DFT results

formula & space group & system & method & remark & result & experiment \\
\hline
rutile tungsten dioxide & - & - & DFT-PBE & - & density ρ 10.56 g/cm3; mean nearest-neighbour (NN) spacing 1.985 Å; a 5.008 Å; cell parameter along the c axis 2.707 Å; mean bond length between the W site and its 6 nearest neighbours 2.036 Å & WO2 (monoclinic, P21/c): density 10.82 g/cm³ (X-ray density) \\
In2 N3 Y1 & P$\bar{3}$m1, #164 & - & DFT (LDA) & doubtful & hole eff. mass (directional harmonic avg.) 0.639 m_0 & - \\
ordered GaSe$_{0.5}$S$_{0.5}$ & P6$_{3}$mc, #186 & (0001) plane strained biaxially by +1.5%, remaining dimensions unchanged & HSE06@PBE & - & computed E$_{gap}$ 1.67 eV & - \\
ordered GaAs$_{0.5}$Sb$_{0.5}$ & P$\bar{4}$m2, #115 & in the In$_{2}$AsSb lattice & DFT (LDA) & - & single-crystal elastic constant C44 29.13 GPa; Poisson's ratio (Hill) 0.049; polycrystalline longitudinal sound velocity 3.490 km/s; polycrystalline transverse sound velocity 2.404 km/s; Θ$_{D}$ (elastic) 249.2 K & - \\
hexagonal tungsten disilicide & P6$_{2}$22, #180 & - & DFT-PBE & - & formation energy from the elements -0.26 eV atom⁻¹ & WSi2 (I4/mmm): formation enthalpy -91.8 kJ/mol \\
ordered Ge$_{0.5}$Si$_{0.5}$O$_{2}$ & C2, #5 & -1.2% uniaxial strain parallel to [100] & SevenNet-l3i5 (machine-learned potential) & - & atomic volume 16.2 Å3/atom & - \\
C3 Mo1 Ta2 & I4/mmm, #139 & - & PET-OMat-S (machine-learned potential) & - & atomic volume 11.0 Å3/atom & - \\
Mg1 Pb5 Se3 Te3 & P3m1, #156 & - & r2SCAN+SOC & - & computed E$_{gap}$ 0.56 eV & - \\
ordered Sn$_{0.5}$Si$_{0.5}$O$_{2}$ & Fmmm, #69 & - & DFT-PBEsol & doubtful & hole eff. mass (directional harmonic avg.) 1.568 m_0 & - \\
Co1 Ni1 & Pm$\bar{3}$m, #221 & - & EAM (force field) & - & energy difference ΔE with respect to the P4/nmm phase 48.69 meV atom⁻¹ & - \\
C1 Hf1 Mo5 N5 & P3m1, #156 & biaxial ε$_{∥}$ = -0.75%, (0001) plane & PET-MAD-S 1.6 (machine-learned potential) & - & atomic volume 10.3 Å3/atom & - \\
CoNi2Fe2 & R3m & - & DFT-PBEsol & - & near-Fermi-level density of states (DOS, window half-width ≈ 0.2 eV) 1.141 states/eV per atom; spin polarization P close to the Fermi level -56.62 %; largest single-site spin moment (m$_{max}$) 2.430 μ_B & - \\